Calculations on ordered Sc$_{0.25}$Ga$_{0.25}$Al$_{0.5}$N (P$\bar{4}$2m) with PET-OMAD-S (machine-learned potential) yield a lowest optical phonon at the zone centre (negative if imaginary) of 201.6 cm⁻¹. Calculations on V$_4$AlTe$_8$ (F$\bar{4}$3m) with SevenNet-0 (machine-learned potential) yield a lowest optical phonon at the zone centre (negative if imaginary) of 58.82 cm⁻¹. With EAM (force field), we obtain for Pd$_2$AuAg (C2/m) a lowest optical phonon at the zone centre (negative if imaginary) of 72.98 cm⁻¹. With vdW-DF2, we obtain for ordered Ga$_{0.5}$Al$_{0.5}$N (P3m1) (under 0.5 GPa) a lowest optical phonon at the zone centre (negative if imaginary) of 184.9 cm⁻¹. With PET-OMat-S (machine-learned potential), we obtain for GeBi2Te4 (I-4m2) a lowest optical phonon at the zone centre (negative if imaginary) of -98.28 cm⁻¹. Calculations on Pd$_2$NiAg$_2$Cu$_7$ (Pmm2) with MACE-MPA-0 (machine-learned potential) yield a lowest optical phonon at the zone centre (negative if imaginary) of 69.57 cm⁻¹. Calculations on In2GaAs3 (P3m1) with PET-OMat-S+D3(BJ) (machine-learned potential) yield a lowest optical phonon at the zone centre (negative if imaginary) of 36.03 cm⁻¹. With r2SCAN meta-GGA, we obtain for R8 Si (+0.5% [0001] uniaxial strain) a lowest optical phonon at the zone centre (negative if imaginary) of 152.2 cm⁻¹. With DFT-LDA, we obtain for ordered AlP$_{0.5}$As$_{0.5}$ (P3m1) (+0.5% [11$\bar{2}$0] uniaxial strain) a lowest optical phonon at the zone centre (negative if imaginary) of 49.02 cm⁻¹, a mean electronic relative permittivity of 8.865 and a long-wavelength refractive index (mean over directions) of 2.978. With SevenNet-0 (machine-learned potential), we obtain for Cd2Hg2SeTe3 (Pmm2) a lowest optical phonon at the zone centre (negative if imaginary) of 22.84 cm⁻¹. With r2SCAN meta-GGA, we obtain for SnSi5Ge6 (C2) (+2% biaxial strain in the (010) plane) a lowest optical phonon at the zone centre (negative if imaginary) of 83.88 cm⁻¹. Calculations on PtAl$_2$ (I4/mmm) ((001) in-plane biaxial strain of -3%, no out-of-plane cell relaxation) with EAM (force field) yield a lowest optical phonon at the zone centre (negative if imaginary) of 170.4 cm⁻¹. Calculations on Ba$_2$LuAg$_3$O$_6$ (P4/mmm) with SevenNet-l3i5 (machine-learned potential) yield a lowest optical phonon at the zone centre (negative if imaginary) of -91.97 cm⁻¹. With r2SCAN meta-GGA, we obtain for BaCdBiF (P4/nmm) (+1% uniaxial strain along [001]) a lowest optical phonon at the zone centre (negative if imaginary) of 35.87 cm⁻¹. With MACE-MPA-0 (machine-learned potential), we obtain for ScAl$_3$O$_6$ (R3) (+3.6% [0001] uniaxial strain) a lowest optical phonon at the zone centre (negative if imaginary) of 217.8 cm⁻¹. Calculations on MgHf$_2$Ti (Pmm2) with SevenNet-0 (machine-learned potential) yield a lowest optical phonon at the zone centre (negative if imaginary) of 27.59 cm⁻¹. Calculations on ordered Ta$_{0.25}$Nb$_{0.75}$N (Pmm2) with PET-OMAD-S (machine-learned potential) yield a lowest optical phonon at the zone centre (negative if imaginary) of 107.2 cm⁻¹. With DFT (PBEsol), we obtain for a two-dimensional crystal of GeSSe (remark: doubtful: the k-mesh, or the interpolation on it, may be too coarse) a lowest optical phonon at the zone centre (negative if imaginary) of 119.5 cm⁻¹. Calculations on ordered GeS$_{0.5}$Se$_{0.5}$ (R$\bar{3}$m) with DFT-LDA yield a lowest optical phonon at the zone centre (negative if imaginary) of -68.85 cm⁻¹. With DFT (PBE), we obtain for TeMoO6 (P4mm) a lowest optical phonon at the zone centre (negative if imaginary) of -106.9 cm⁻¹. With r2SCAN meta-GGA, we obtain for Be2Ge (Fm-3m) a lowest optical phonon at the zone centre (negative if imaginary) of 372.7 cm⁻¹. With SevenNet-l3i5 (machine-learned potential), we obtain for In$_3$PAs$_2$ (Imm2) a lowest optical phonon at the zone centre (negative if imaginary) of 56.75 cm⁻¹. Calculations on t-Se (under 6 GPa) with PBE+D3 yield a lowest optical phonon at the zone centre (negative if imaginary) of 139.9 cm⁻¹. Calculations on LiAsO$_2$ (R$\bar{3}$m) with PBE+D3(BJ) yield a lowest optical phonon at the zone centre (negative if imaginary) of -189.7 cm⁻¹.